Calculated properties

* Hf2Ta2Al3 in P6/mmm: r²SCAN calculated density 10.70 g/cm^3, decomposition energy ΔEd (compound minus competing phases) -11 meV atom⁻¹, E_coh 6.04 eV per atom, density of states at the Fermi level 0.47 per eV per atom
* Sc3Fe7B2(11-20) slab in R-3m: r²SCAN surface energy per unit area 2.4 J/m^2
* CaSb3O6 in R-3: r2SCAN+rVV10 V/N 15 Å^3/atom
* Nd5Th3P8 in R-3m: r²SCAN bulk resistivity at room temperature 17 μΩ·cm
* Sr4TiN4 in P-1: Boltzmann equation in r2SCAN relative coherence contribution to the lattice thermal conductivity at 300 K (BTE, r2SCAN) 13.06 %, ratio of κL in the most conductive direction to that in the least conductive at 300 K (Boltzmann transport, r²SCAN) 1.20, lowest directional κL at 300 K (r2SCAN, phonon BTE) 2.49 W/(m K), mean phonon Γ/ω at 300 K (r2SCAN BTE) 2.86 %, directionally averaged lattice thermal conductivity κL at 300 K from the r2SCAN phonon BTE 2.71 W/(m K), average lattice thermal conductivity at 300 K for a grain size of 50 nm (r2SCAN) 1.7 W/(m K)
* InSiTe3 in P-31m: a photodiode's simulation (drift-diffusion, with HSE06's gap and carriers and r2SCAN+rVV10's spectrum) photodiode f_3dB 5.79 GHz, bandwidth-efficiency product (BEP) 0.88 GHz, photodiode saturation current density 1195.1 A/cm², quantum efficiency at a wavelength of 980 nm 15 %
* PtPb2(100) slab in I4/mcm: r²SCAN surface energy per unit area 0.3 J/m^2
* Na2Cu5Si4O14 in P-1: r2SCAN+U shear modulus of elasticity 42 GPa, tensile modulus 104 GPa
* HfZn4 in Imma: Meep, on r2SCAN WGP extinction ratio at 193 nm 14.3 dB, 193 nm transmittance as a wire-grid polarizer 32 %
* TaGe in Pnma: r²SCAN shear modulus of elasticity 54 GPa, tensile modulus 148 GPa
* Sc2RhAl(001) slab in P4/mmm: r²SCAN surface energy per unit area 1.5 J/m^2
* InSb2Se3 in C2/m: HSE ΔHf -0.2 eV per atom
* Y2RhSi2 in C2/m: Meep, on r2SCAN WGP extinction ratio at 193 nm 22.8 dB, 193 nm transmittance as a wire-grid polarizer 29 %
* Sr4PtO6 in R-3c: r²SCAN calculated density 6.52 g/cm^3, decomposition energy ΔEd (compound minus competing phases) -83 meV atom⁻¹, E_coh 5.21 eV per atom
* Dy6Pt2O in P21/c: r²SCAN (remark: without scattering by electrons or spins; metallic, and in good metals electrons carry most of the heat; the lattice part leaves out scattering by electrons, so may be too high) lattice thermal conductivity κa at 300 K from r2SCAN BTE calculations 1.10 W/(m K), lattice thermal conductivity along the b axis at 300 K (BTE, r2SCAN) 1.16 W/(m K), lattice thermal conductivity κL in the c direction at 300 K from the phonon BTE with the r2SCAN functional 1.02 W/(m K), average lattice thermal conductivity κL at 300 K without isotope scattering (Boltzmann transport equation, r2SCAN) 1.09 W/(m K), lattice thermal conductivity along the most conductive direction at 300 K (BTE, r2SCAN) 1.16 W/(m K)
* rock-salt ScN in Fm-3m: r²SCAN ΔHf -2.2 eV per atom; vs measured: formation enthalpy = -75 kcal/mol (298 K)
* Sr2SF2 in P-3m1: r²SCAN net magnetic moment μ 0.0 μ_B/atom
* LuZn3P3 in P63/mmc: HSE calculated E_gap 0.9 eV
* body-centered cubic V: r2SCAN+rVV10 calculated density 6.42 g/cm^3, decomposition energy ΔEd (compound minus competing phases) -1 meV atom⁻¹, E_coh 4.91 eV per atom, density of states at the Fermi level 1.65 per eV per atom; vs measured: density = 6.1 g/cm³ (293 K), cohesive energy = 5.34 eV per atom
* Nd2NiSb4 in P-4m2: r²SCAN bulk resistivity at room temperature 32 μΩ·cm
* face-centered cubic Pd: Meep, on r2SCAN WGP extinction ratio at 248 nm 17.9 dB, 248 nm transmittance as a wire-grid polarizer 43 %
* HfTa3C4 in Pm-3m: r²SCAN hyperbolic bandwidth 0.00 eV, C*ab 25, lightness L* 71, CIELAB a* 13, CIELAB yellow-blue coordinate b* 21.6, lowest of the three principal plasma energies 7.43 eV
* chalcopyrite CdSnP2: HSEsol clamped-ion dielectric permittivity ε(∞) 9.82, frequency of the lowest-lying optic mode at the zone centre 62 cm^-1, maximum phonon frequency ω_max at Γ (with NAC) 371 cm^-1, largest eigenvalue of the static dielectric tensor 12.36; vs measured: electronic permittivity = 10 (chalcopyrite, 300 K, unpolarized, infrared)
* Mo2O3 in R-3c: Boltzmann equation in r2SCAN relative coherence contribution to the lattice thermal conductivity at 300 K (BTE, r2SCAN) 0.50 %, mean relative phonon linewidth at 300 K (r2SCAN) 0.5 %